First-principles data

When BaAgAs(11-20) in P6_3/mmc (9.1 Å thin film) is calculated with WC, the E_vac − E_CBM is 2.58 eV.